- CdNi3O4 in Pm-3n: PET-OMAD-S (machine-learned potential) mean atomic volume 9.8 Å³/atom
- NaLiWO4 in R3: r2SCAN meta-GGA mean atomic volume 15.7 Å³/atom
- Co2AsTe2 in P6_3/mmc: rVV10 mean atomic volume 20.0 Å³/atom
- Hf2NiSi2 in P4/mbm: MACE-MPA-0 (machine-learned potential) mean atomic volume 15.6 Å³/atom
- ZnCd3Hg2S6 in P1: r2SCAN meta-GGA mean atomic volume 24.5 Å³/atom
- Mg8In3 in C2/m: r2SCAN meta-GGA mean atomic volume 22.3 Å³/atom
- Hf3Zr3GaBi2 in P-62m: SCAN mean atomic volume 21.9 Å³/atom
- Li3Lu3SeS5 in Cm: r2SCAN+rVV10 mean atomic volume 19.5 Å³/atom
- NaCaNi4In4 in P-1: r2SCAN+rVV10 mean atomic volume 19.6 Å³/atom
- Bi2LaAlO6 in R3: MACE-MPA-0 (machine-learned potential) mean atomic volume 14.8 Å³/atom
- NaAuC2 in P4/mmm: r2SCAN+D3(BJ) mean atomic volume 17.5 Å³/atom
- Pd2ZnSi2 in C2/m: HSE12 mean atomic volume 15.9 Å³/atom